Computed values

formula  case  functional  remark  result
beta-trisilicon tetranitride  tantalum in an interstitial position, μ_tot(q = -1) = 0 μB, μ_tot(q = -2) = 1 μB, q = -1 in a metastable atomic configuration  HSE06  one charge is never the lowest (negative U); a lower electronic state was found; the same atoms are lower as another defect  transition level above valence band (-1/-2) 3.97 eV; transition level below conduction band (-1/-2) 1.80 eV
Si-doped BAs (F-43m, 6.25% of As sites substituted, 2.3×10²¹ cm⁻³)  periodic neutral impurities, r2SCAN lattice of the undoped host, spin-orbit coupling neglected  HSE06 on r²SCAN geometries  this method missed its lab check  optical effective mass of the holes 0.381 m_e; unscreened plasma energy 2.87 eV
Si dangling-bond defect of the Si_2O≡Si type near the interface of HfSiO4 on Si(001)  0.6 Å into the Si from interface 2, the lower (001) face of Si against HfSiO4, total charge 0, reaction: Si-H + H′2 → Si-H′ + HH′  r²SCAN + harmonic transition-state theory  one path at one site in one model; only H's modes are counted; no tunnelling; the same calculation in HSE06 missed its lab check  kinetic isotope effect on the forward rate, hydrogen over deuterium (at 125 °C) 2.4; kinetic isotope effect on the forward rate, hydrogen over deuterium (at 400 °C) 2.1; kinetic isotope effect on the reverse rate, hydrogen over deuterium (at 125 °C) 2.2; kinetic isotope effect on the reverse rate, hydrogen over deuterium (at 400 °C) 2.1
Pd(111) (clean surface)  surface Pd atom (bonded to 9 Pd, and to F of the adsorbate; level with the adsorbate-free surface's top heavy atom; one of 8 alike) beside reacted ClF3 (split into Cl (on Pd) and 3 × F (on Pd)), adsorbate coverage of 0.95 per nm²  PBEsol ΔSCF on r²SCAN+rVV10 geometries  its lab check passed, but had no case like this; other products may be lower  core-level Pd 3d5/2 binding energy (from the Fermi level, calibrated to one measured line) 334.82 eV; core-level Pd 3d5/2 binding-energy shift (relative to the substrate's own line) -0.27 eV